First-principles data

HISS run on monoclinic hafnium dioxide, vacancy-lanthanum pair (V_{O}–La_{Hf}), on O bonded to 3 Hf at 2.08 Å on average, magnetization 0 μB per cell at charge +1 and 1 μB per cell at charge 0 (remark: the host also self-traps holes; such values missed their lab check) finished: Eem^vert (h⁺ capture, initial q = 0) = 3.26 eV, vertical excitation energy from the VBM to the defect level, initial charge state +1 = 5.94 eV